{"compound": "NbSiAs", "space_group": "P4/nmm, #129", "method": "optB88-vdW", "density of states within about 0.2 eV of the Fermi energy [states/eV per atom]": 0.217}
{"compound": "NbCu4", "space_group": "I4/m, #87", "method": "r²SCAN+rVV10", "density of states within about 0.2 eV of the Fermi energy [states/eV per atom]": 0.604}
{"compound": "TiCoSi", "space_group": "P-62m, #189", "system": "+2.4% strain applied along the [11-20] axis", "method": "OFR2", "density of states within about 0.2 eV of the Fermi energy [states/eV per atom]": 0.745, "strain energy per atom [meV/atom]": 5.522, "uniaxial tensile stress (negative in compression) [GPa]": 5.849}
{"compound": "Hf2PdCu3", "space_group": "P4mm, #99", "method": "DFT (r2SCAN)", "density of states within about 0.2 eV of the Fermi energy [states/eV per atom]": 0.398, "direction-averaged Drude plasma frequency [eV]": 3.268, "ω_p (basal plane) [eV]": 3.797, "ħω_p,c [eV]": 1.794, "product of resistivity and electron mean free path, averaged over directions [10⁻¹⁶ Ω m²]": 21.59, "in-plane ρ_0 × λ (⊥ c) [10⁻¹⁶ Ω m²]": 15.59}
{"compound": "Sr2Pd3Ge", "space_group": "R-3m", "method": "rMS-RPBEl", "density of states within about 0.2 eV of the Fermi energy [states/eV per atom]": 0.455}
{"compound": "SnGe3", "space_group": "P-4m2, #115", "system": "under biaxial strain of -0.5% in the (001) plane", "method": "TPSS", "density of states within about 0.2 eV of the Fermi energy [states/eV per atom]": 0.060, "strain energy per atom [meV/atom]": 0.373, "direction-averaged in-plane stress σ_ip (positive for tension) [GPa]": -0.465}
{"compound": "Mg6In2N", "space_group": "Fm-3m, #225", "method": "DFT (r2SCAN)", "density of states within about 0.2 eV of the Fermi energy [states/eV per atom]": 0.423}
{"compound": "CuGaSn", "space_group": "F-43m, #216", "system": "constrained to the NiGaSn lattice", "method": "DFT (r2SCAN)", "density of states within about 0.2 eV of the Fermi energy [states/eV per atom]": 0.294, "mean carrier speed at the Fermi energy [10⁵ m/s]": 11.83}
{"compound": "CuSnAsSb", "space_group": "R3m, #160", "method": "hybrid DFT (HSE06)", "density of states within about 0.2 eV of the Fermi energy [states/eV per atom]": 0.376, "mean carrier speed at the Fermi energy [10⁵ m/s]": 6.257}
{"compound": "nickel(II) telluride", "space_group": "R-3m, #166", "system": "-2% strain applied along the [1-100] axis", "method": "DFT-LDA", "density of states within about 0.2 eV of the Fermi energy [states/eV per atom]": 0.663, "mean carrier speed at the Fermi energy [10⁵ m/s]": 5.121}
{"compound": "Y2PtAg", "space_group": "P4/mmm, #123", "method": "SCAN", "density of states within about 0.2 eV of the Fermi energy [states/eV per atom]": 0.600, "mean carrier speed at the Fermi energy [10⁵ m/s]": 6.463}
{"compound": "YScCu", "space_group": "P4/nmm, #129", "method": "optB88-vdW", "density of states within about 0.2 eV of the Fermi energy [states/eV per atom]": 1.268}
{"compound": "AgZrZnSn", "space_group": "Pmmm, #47", "system": "constrained to the MgZrZnSn lattice", "method": "SOGGA", "density of states within about 0.2 eV of the Fermi energy [states/eV per atom]": 0.352, "mean carrier speed at the Fermi energy [10⁵ m/s]": 6.297}
{"compound": "La2CuAl3", "space_group": "Cm, #8", "method": "rVV10", "density of states within about 0.2 eV of the Fermi energy [states/eV per atom]": 0.502}
{"compound": "TaRuN2", "space_group": "Pmma, #51", "method": "optB86b-vdW", "density of states within about 0.2 eV of the Fermi energy [states/eV per atom]": 0.573}
{"compound": "PtIr", "space_group": "Pmmn, #59", "method": "hybrid DFT (HSE06)", "density of states within about 0.2 eV of the Fermi energy [states/eV per atom]": 0.765, "mean carrier speed at the Fermi energy [10⁵ m/s]": 5.166}
{"compound": "Ir3Rh", "space_group": "Pm-3m, #221", "method": "DFT-LDA", "density of states within about 0.2 eV of the Fermi energy [states/eV per atom]": 1.023, "mean carrier speed at the Fermi energy [10⁵ m/s]": 6.124}
{"compound": "InGaBAlSb4", "space_group": "Pm, #6", "method": "DFT (PBEsol)", "density of states within about 0.2 eV of the Fermi energy [states/eV per atom]": 0.057, "shear modulus (VRH average) [GPa]": 29.77, "VRH Young's modulus [GPa]": 75.74, "VRH Poisson's ratio": 0.272, "Vickers hardness H_V from an empirical formula [GPa]": 4.495, "longitudinal sound speed in the polycrystalline material [km/s]": 4.192}
{"compound": "PtPdCu2", "space_group": "Fm-3m, #225", "method": "DFT (r2SCAN)", "density of states within about 0.2 eV of the Fermi energy [states/eV per atom]": 1.118, "mean carrier speed at the Fermi energy [10⁵ m/s]": 2.289}
{"compound": "VCo3Zn2", "space_group": "P4/mmm, #123", "method": "hybrid DFT (HSE06)", "density of states within about 0.2 eV of the Fermi energy [states/eV per atom]": 0.310}
{"compound": "Cu3S2", "space_group": "R32", "system": "on the lattice of Pd3S2", "method": "HISS", "density of states within about 0.2 eV of the Fermi energy [states/eV per atom]": 0.776}
{"compound": "SnHg4Se2Te3", "space_group": "Cm, #8", "method": "BLYP", "density of states within about 0.2 eV of the Fermi energy [states/eV per atom]": 0.225}
{"compound": "Ru2Rh", "space_group": "C2/c, #15", "system": "constrained to the Ru2Ni lattice", "method": "r²SCAN+rVV10", "density of states within about 0.2 eV of the Fermi energy [states/eV per atom]": 0.742}
{"compound": "HfZrCoNi", "space_group": "Amm2, #38", "system": "under biaxial strain of +2% in the (001) plane", "method": "AM05", "density of states within about 0.2 eV of the Fermi energy [states/eV per atom]": 0.767, "mean carrier speed at the Fermi energy [10⁵ m/s]": 3.151}
{"compound": "SrZnPdGe2", "space_group": "I-4m2", "system": "on the lattice of SrMgPdGe2", "method": "r²SCAN+SOC", "density of states within about 0.2 eV of the Fermi energy [states/eV per atom]": 0.361}
{"compound": "Mo2CuRh", "space_group": "P4/mmm", "system": "on the lattice of Mo2IrRh", "method": "optB88-vdW", "density of states within about 0.2 eV of the Fermi energy [states/eV per atom]": 1.059, "mean carrier speed at the Fermi energy [10⁵ m/s]": 3.427}
{"compound": "In3NPAs", "space_group": "P3m1, #156", "method": "rev-vdW-DF2", "density of states within about 0.2 eV of the Fermi energy [states/eV per atom]": 0.119}
{"compound": "TaW2Mo", "space_group": "Pm, #6", "method": "DFT (PBEsol)", "density of states within about 0.2 eV of the Fermi energy [states/eV per atom]": 0.383, "mean carrier speed at the Fermi energy [10⁵ m/s]": 7.674, "shear modulus (VRH average) [GPa]": 126.6, "VRH Young's modulus [GPa]": 330.6, "direction-averaged Drude plasma frequency [eV]": 6.757, "product of resistivity and electron mean free path, averaged over directions [10⁻¹⁶ Ω m²]": 9.870}
{"compound": "Pt5InSi", "space_group": "P4/mmm", "method": "TM", "density of states within about 0.2 eV of the Fermi energy [states/eV per atom]": 0.445}
{"compound": "RhRu", "space_group": "Pm-3m, #221", "system": "constrained to the RhAl lattice", "method": "r²SCAN+SOC", "density of states within about 0.2 eV of the Fermi energy [states/eV per atom]": 1.854}
{"compound": "MgSn2HgTe4", "space_group": "P2/m, #10", "method": "vdW-DF3-opt1", "density of states within about 0.2 eV of the Fermi energy [states/eV per atom]": 0.302}
{"compound": "RbTaF3", "space_group": "Pm-3m, #221", "system": "under biaxial strain of -2.25% in the (001) plane", "method": "rMGGAC", "density of states within about 0.2 eV of the Fermi energy [states/eV per atom]": 0.999}